Calculations on a neutral sulfur monovacancy (site 3 of 4) in Mo3ReS8 [Pmm2] (vs. pure elements, 24 atoms/cell) with PBE+D3(BJ) yield a defect formation enthalpy ΔHf of 3.24 eV.
Calculations on a neutral lithium antisite on the gallium site in LiAg2Ga [Fm-3m] (vs. pure elements, 32 atoms/cell) with PBE (remark: doubtful: it includes the strain energy of another functional's geometry) yield a defect formation enthalpy ΔHf of -0.01 eV.
With PBEsol, we obtain for a neutral P-on-Al antisite in GaAlP2 [P-4m2] (32-atom cell, from the pure elements) a defect formation enthalpy ΔHf of 3.05 eV.
With PBE, we obtain for neutral interstitial antimony in zincblende gallium(III) antimonide [F-43m] (32-atom supercell, Sb-rich conditions) (remark: doubtful) a defect formation enthalpy ΔHf of 2.93 eV.